## Ti3SiC2 MAX phase
r2SCAN meta-GGA results
remark: not checked against measurements
electron-phonon interaction constant lambda: 0.383
transport electron-phonon coupling constant λtr along a: 0.401
λtr,c: 0.422
logarithmically averaged phonon energy ħω_log: 28.5 meV

## fcc Ir [Fm-3m, #225]
RPBE results
remark: not checked against measurements
electron-phonon interaction constant lambda: 0.424
transport electron-phonon coupling constant λtr: 0.477
logarithmically averaged phonon energy ħω_log: 17.0 meV
expt.: electron–phonon coupling constant = 0.35 (fcc)

## face-centered cubic Rh
GGA-PBEsol results
remark: not checked against measurements
electron-phonon interaction constant lambda: 0.374
transport electron-phonon coupling constant λtr: 0.397
logarithmically averaged phonon energy ħω_log: 22.2 meV
expt.: electron–phonon coupling constant = 0.27 (empirical, from tunnelling, Tc and specific heat)

## Pt2Si [I4/mmm]
r2SCAN meta-GGA results
remark: not checked against measurements
electron-phonon interaction constant lambda: 0.268
transport electron-phonon coupling constant λtr along a: 0.168
λtr,c: 0.376
logarithmically averaged phonon energy ħω_log: 11.8 meV

## L12 Pt3Ag
RPBE results
remark: not checked against measurements
electron-phonon interaction constant lambda: 0.400
transport electron-phonon coupling constant λtr: 0.374
logarithmically averaged phonon energy ħω_log: 10.2 meV

## Pt7Cu [Fm-3m, #225]
r²SCAN + spin-orbit coupling results
remark: not checked against measurements
electron-phonon interaction constant lambda: 0.459
transport electron-phonon coupling constant λtr: 0.465
logarithmically averaged phonon energy ħω_log: 11.6 meV

## B19 AuCd [Pmma, #51]
r2SCAN meta-GGA results
remark: not checked against measurements
electron-phonon interaction constant lambda: 0.488
transport electron-phonon coupling constant λtr along a: 0.499
λtr along the b axis: 0.562
λtr,c: 0.530
logarithmically averaged phonon energy ħω_log: 5.92 meV

## B2 ScAg
GGA-PBEsol results
remark: not checked against measurements
electron-phonon interaction constant lambda: 0.374
transport electron-phonon coupling constant λtr: 0.472
logarithmically averaged phonon energy ħω_log: 9.84 meV

## RhB [P63/mmc]
GGA-PBEsol results
remark: not checked against measurements
electron-phonon interaction constant lambda: 0.162
transport electron-phonon coupling constant λtr along a: 0.179
λtr,c: 0.153
logarithmically averaged phonon energy ħω_log: 24.1 meV

## Al8Mo3 [C2/m]
GGA-PBEsol results
remark: not checked against measurements; it has a gap in HSE06, so may be no metal
electron-phonon interaction constant lambda: 0.0680
xx transport coupling constant λtr, with x parallel to a: 0.0604
yy transport coupling constant λtr, with y parallel to b: 0.0571
transport electron–phonon coupling strength λtr^zz: 0.0601
logarithmically averaged phonon energy ħω_log: 28.2 meV

## D022 Al3V, tetragonal D0_22-ordered, space group I4/mmm (No. 139)
RPBE results
remark: not checked against measurements
electron-phonon interaction constant lambda: 0.101
transport electron-phonon coupling constant λtr along a: 0.102
λtr,c: 0.119
logarithmically averaged phonon energy ħω_log: 32.2 meV

## CsCl-type LiAg [Pm-3m]
GGA-PBEsol results
remark: not checked against measurements
electron-phonon interaction constant lambda: 0.389
transport electron-phonon coupling constant λtr: 0.386
logarithmically averaged phonon energy ħω_log: 8.30 meV

## hexagonal WC [P-6m2]
r2SCAN meta-GGA results
remark: not checked against measurements
electron-phonon interaction constant lambda: 0.157
transport electron-phonon coupling constant λtr along a: 0.167
λtr,c: 0.158
logarithmically averaged phonon energy ħω_log: 42.7 meV

## θ-TaN [P-6m2, #187]
r²SCAN + spin-orbit coupling results
remark: not checked against measurements
electron-phonon interaction constant lambda: 0.0513
transport electron-phonon coupling constant λtr along a: 0.0569
λtr,c: 0.0651
logarithmically averaged phonon energy ħω_log: 22.7 meV

## Li2AuIn [F-43m, #216]
r2SCAN meta-GGA results
remark: not checked against measurements
electron-phonon interaction constant lambda: 0.463
transport electron-phonon coupling constant λtr: 0.457
logarithmically averaged phonon energy ħω_log: 9.87 meV

## ScRu3C [Pm-3m, #221]
r²SCAN + spin-orbit coupling results
remark: not checked against measurements
electron-phonon interaction constant lambda: 0.211
transport electron-phonon coupling constant λtr: 0.234
logarithmically averaged phonon energy ħω_log: 22.3 meV

## LiCu2Ge [Fm-3m, #225]
RPBE results
remark: not checked against measurements
electron-phonon interaction constant lambda: 0.399
transport electron-phonon coupling constant λtr: 0.395
logarithmically averaged phonon energy ħω_log: 11.3 meV

## Ni2In3 [P-3m1, #164]
GGA-PBEsol results
remark: not checked against measurements
electron-phonon interaction constant lambda: 0.159
transport electron-phonon coupling constant λtr along a: 0.173
λtr,c: 0.157
logarithmically averaged phonon energy ħω_log: 14.3 meV

## ScNi2Si2 [I4/mmm, #139]
GGA-PBEsol results
remark: not checked against measurements
electron-phonon interaction constant lambda: 0.334
transport electron-phonon coupling constant λtr along a: 0.363
λtr,c: 0.384
logarithmically averaged phonon energy ħω_log: 21.6 meV

## SrPt3Al2 [P6/mmm, #191]
GGA-PBEsol results
remark: not checked against measurements; the lattice has imaginary phonons at 295 K in one or more functionals
electron-phonon interaction constant lambda: 0.281
transport electron-phonon coupling constant λtr along a: 0.277
λtr,c: 0.350
logarithmically averaged phonon energy ħω_log: 11.4 meV

## fluorite-type CoSi2
GGA-PBEsol results
remark: not checked against measurements
electron-phonon interaction constant lambda: 0.381
transport electron-phonon coupling constant λtr: 0.365
logarithmically averaged phonon energy ħω_log: 26.4 meV

## Al4Ca [I4/mmm, #139]
r2SCAN meta-GGA results
remark: not checked against measurements
electron-phonon interaction constant lambda: 0.416
transport electron-phonon coupling constant λtr along a: 0.470
λtr,c: 0.384
logarithmically averaged phonon energy ħω_log: 14.6 meV

## half-Heusler NiZnSb
RPBE results
remark: not checked against measurements
electron-phonon interaction constant lambda: 0.353
transport electron-phonon coupling constant λtr: 0.350
logarithmically averaged phonon energy ħω_log: 12.9 meV

## Re3N [P-6m2, #187]
RPBE results
remark: not checked against measurements
electron-phonon interaction constant lambda: 0.487
transport electron-phonon coupling constant λtr along a: 0.523
λtr,c: 0.528
logarithmically averaged phonon energy ħω_log: 23.3 meV

## CaC2-type YC2
GGA-PBEsol results
remark: not checked against measurements
electron-phonon interaction constant lambda: 0.534
transport electron-phonon coupling constant λtr along a: 0.662
λtr,c: 0.571
logarithmically averaged phonon energy ħω_log: 25.5 meV

## Ti2AlN [P63/mmc]
GGA-PBEsol results
remark: not checked against measurements
electron-phonon interaction constant lambda: 0.267
transport electron-phonon coupling constant λtr along a: 0.275
λtr,c: 0.277
logarithmically averaged phonon energy ħω_log: 34.7 meV

## Li2AgIn [F-43m]
RPBE results
remark: not checked against measurements
electron-phonon interaction constant lambda: 0.442
transport electron-phonon coupling constant λtr: 0.426
logarithmically averaged phonon energy ħω_log: 10.3 meV